Compound; Symmetry; Case; Functional; Remark; Result
(112̄0)-oriented hexagonal gadolinia surface; P3̄m1, #164; slab thickness = 3.7 Å; DFT-HSE06; -; largest single-site spin moment (m_max) 6.881 μ_B
As4 S3 Te3; Cm, #8; -; r²SCAN+D3(BJ); -; volume 25.3 Å3/atom
Au1 Bi2 Mg6; P6̄2m, #189; neutral Mg vacancy defect (10-fold site), 27-atom simulation cell, with respect to the elemental phases; DFT-PBEsol; -; E_f 1.32 eV
(001)-oriented Ag1 Al1 surface; P2₁/m, #11; slab thickness = 19.9 Å; DFT-r2SCAN; -; "mean nearest-neighbour (NN) spacing 2.677 Å; vertical distance between the film's topmost and bottommost nuclei 18.30 Å; shortest interatomic distance d_min 2.616 Å"
Cd1 Hg1 Mg2 Te4; Cm, #8; -; DFT-PBEsol; -; volume 33.9 Å3/atom
Mn1 Mo2 Ti1; F4̄3m, #216; neutral antisite Ti on the Mn sublattice, 32 atoms per supercell; DFT-r2SCAN; -; electronic DOS in a window of about ±0.4 eV centered on the Fermi energy 0.726 states/eV per atom
C1 N1 Na1 S1; Pnma, #62; P-for-S substitution, on 1 of 8 sublattice sites; DFT-PBEsol; -; substitutional energy 2.32 eV
(110)-oriented Au1 Ti1 Zn2 surface; Fm3̄m, #225; slab thickness = 8.7 Å; DFT-PBEsol; -; electronic DOS in a window of about ±0.2 eV centered on the Fermi energy 0.642 states/eV per atom
A15 triniobium tin; Pm3̄n, #223; Mg-for-Sn substitution, on 1 of 8 sublattice sites; vdW-DF3-opt2; -; electronic DOS in a window of about ±0.4 eV centered on the Fermi energy 1.178 states/eV per atom
(110)-oriented Al1 Mn1 Pt1 Rh1 surface; F4̄3m, #216; slab thickness = 4.3 Å; DFT-PBEsol; -; net magnetization 1.12 μB per atom
(010)-oriented Cs2 Pd1 S2 surface; Immm, #71; slab thickness = 14.7 Å; DFT-PBEsol; -; computed lowest direct bandgap 0.856 eV
strontium tetraborate; Pmn2₁, #31; N-for-O substitution (site 3 of 4), on 1 of 28 sublattice sites; DFT-r2SCAN; doubtful: the cell isn't fully relaxed; "total magnetic moment per cell 1 μ_B; largest single-site spin moment (m_max) 0.500 μ_B"